| crystal | system | functional | remark | energy separation EC − ET for the +2/0 transition between the lowest-energy sites of the two charge states [eV] |
|---|---|---|---|---|
| an O vacancy in amorphous InGaZnO4 (cooled at 3 K/ps) | 168-atom sample no. 6 | DFT-HSE06 | a learned potential made the glass; not checked against measurements; the RPA puts such levels lower in energy | -0.28 |